Calculated properties

r2SCAN+rVV10 run on pristine Si(001)(2×1), band of the bend of SiH bonded to three Si (2 modes per cell) at the reacting site after the step SiH3Cl(g) → SiH2Cl* + H* (at the two atoms of one dimer (bare Si and bare Si)), A_cell = 2.4 nm² (remark: not checked against measurements; this method's intensities are noisy on Si and Ge, and weak ones by twofold or more; the product may have lower forms) finished: integrated IR absorption intensity per cell, polarised along the surface normal = 0.0 km/mol
rev-vdW-DF2 run on α-cristobalite SiO2(101) with 4.9 single silanols per nm², band of the torsion of CH3 bonded to N (3 modes per cell) at the reacting site before the step O-Hf(C5H5)(NMe2)2* → O-HfH(C5H5)(NMe2)* + MeN=CH2 (earlier: HfCp(NMe2)3 binds at O-H and loses NMe2 as HNMe2), 1.6 nm² cell (remark: not checked against measurements; less sure, as it couples to atoms that were held) finished: integrated IR absorption intensity per cell, polarised along the surface normal = 8.4 km/mol